DFT results

crystal & system & theory & remark & result \\
\hline
the reaction CCHCC* → CHCC* + C* on Ru(0001) & - & harmonic transition-state theory on optB88-vdW//rev-vdW-DF2 & the same calculation in rev-vdW-DF2 missed its lab check on barriers & log10(k$_{1}$/s⁻¹), forward step, T = 200 °C 2.1; log10(k$_{1}$/s⁻¹), forward step, T = 300 °C 4.1; log10(k$_{1}$/s⁻¹), forward step, T = 400 °C 5.4; log10 of the site-normalized backward rate constant in s⁻¹ at unit coverages, 300 °C 2.8 \\
the reaction MoI2* + H* → MoI* + HI* on Mo(110) & - & harmonic transition-state theory on rev-vdW-DF2 & this method missed its lab check on barriers; a bond is so stretched that an adsorbate may be little more than its pieces; no saddle, and the path may rise further & base-10 logarithm of the per-site forward rate constant in s⁻¹ at 200 °C and unit coverages -11.7; base-10 logarithm of the per-site forward rate constant in s⁻¹ at 300 °C and unit coverages -7.2; base-10 logarithm of the per-site forward rate constant in s⁻¹ at 400 °C and unit coverages -4.0 \\
BH$_{2}$OC(CF$_{3}$)(CHC(CF$_{3}$)(O))* → BHOC(CF$_{3}$)(CHC(CF$_{3}$)(O))* + H* on Ir(111) & - & harmonic transition-state theory on rev-vdW-DF2 & this method missed its lab check on barriers; a bond is so stretched that an adsorbate may be little more than its pieces; the saddle has no imaginary mode on a rigid slab; the barrier may be too low, as DFT didn't follow the whole path; the barrier may be far too high, as the path may not begin at the reactant's lowest pose & log10(k$_{1}$/s⁻¹), forward step, T = 200 °C 9.3; log10(k$_{1}$/s⁻¹), forward step, T = 300 °C 9.9; log10(k$_{1}$/s⁻¹), forward step, T = 400 °C 10.3 \\
reaction Ti(CH3C(CH3)O)* → Ti* + CH3C(CH3)O* on Si-terminated C49-TiSi2(021) (axes a < c < b) & - & harmonic transition-state theory on r2SCAN+rVV10//rev-vdW-DF2 & the same calculation in rev-vdW-DF2 missed its lab check on barriers; the saddle has no imaginary mode on a rigid slab & log10(k$_{1}$/s⁻¹), forward step, T = 200 °C -1.8; log10(k$_{1}$/s⁻¹), forward step, T = 300 °C 0.7; log10(k$_{1}$/s⁻¹), forward step, T = 400 °C 2.4 \\
CH$_{3}$C(CH$_{2}$)NH$_{2}$* → CH$_{3}$C(CH)NH$_{2}$* + H* on the Si-terminated CoSi$_{2}$(111) surface & - & harmonic transition-state theory on r2SCAN+rVV10//rev-vdW-DF2 & the same calculation in rev-vdW-DF2 missed its lab check on barriers & log10(k$_{1}$/s⁻¹), forward step, T = 200 °C 8.3; log10(k$_{1}$/s⁻¹), forward step, T = 300 °C 9.1; log10(k$_{1}$/s⁻¹), forward step, T = 400 °C 9.7; log10 of the site-normalized backward rate constant in s⁻¹ at unit coverages, 300 °C 6.2; log10 of the fraction of gas-phase collisions with the surface that lead to reaction at 300 °C 0.0 \\
dissociation step O$_{2}$(a) → 2 O(a) over Rh(111) with an adlayer of 3.0 CH$_{2}$CHCH$_{2}$ per nm² & surface cell area 1.01 nm² & harmonic transition-state theory on optB88-vdW//rev-vdW-DF2 & the same calculation in rev-vdW-DF2 missed its lab check on clean surfaces' barriers & log10(k$_{1}$/s⁻¹), forward step, T = 200 °C 12.6; log10(k$_{1}$/s⁻¹), forward step, T = 300 °C 12.7; log10(k$_{1}$/s⁻¹), forward step, T = 400 °C 12.8; log10 of the site-normalized backward rate constant in s⁻¹ at unit coverages, 300 °C -9.1 \\
decomposition of chemisorbed or physisorbed AlHCl to surface-bound AlH and Cl on Al/Ni-terminated NiAl(110) & - & harmonic transition-state theory on optB88-vdW//rev-vdW-DF2 & the same calculation in rev-vdW-DF2 missed its lab check on barriers; the saddle has no imaginary mode on a rigid slab & log10(k$_{1}$/s⁻¹), forward step, T = 200 °C 6.1; log10(k$_{1}$/s⁻¹), forward step, T = 300 °C 7.2; log10(k$_{1}$/s⁻¹), forward step, T = 400 °C 8.0; log10 of the site-normalized backward rate constant in s⁻¹ at unit coverages, 300 °C 12.3 \\
CH$_{3}$C(CH$_{2}$)N* → CH$_{3}$C(CH)N* + H* on the Si-terminated (10$\bar{1}$1) surface of hexagonal MoSi$_{2}$ & - & harmonic transition-state theory on optB88-vdW//rev-vdW-DF2 & the same calculation in rev-vdW-DF2 missed its lab check on barriers & log10(k$_{1}$/s⁻¹), forward step, T = 200 °C 3.6; log10(k$_{1}$/s⁻¹), forward step, T = 300 °C 5.2; log10(k$_{1}$/s⁻¹), forward step, T = 400 °C 6.3; log10 of the site-normalized backward rate constant in s⁻¹ at unit coverages, 300 °C 2.6 \\
reaction Al(CH3CH(CH2)CH3)(Me-amd)* → Al(CH3CH(CH2)CH3)* + Me-amd* on Al-terminated RuAl(100) & Me-amd: N,N'-dimethylacetamidinate & harmonic transition-state theory on rev-vdW-DF2 & this method missed its lab check on barriers & log10(k$_{1}$/s⁻¹), forward step, T = 200 °C 6.5; log10(k$_{1}$/s⁻¹), forward step, T = 300 °C 7.9; log10(k$_{1}$/s⁻¹), forward step, T = 400 °C 8.9 \\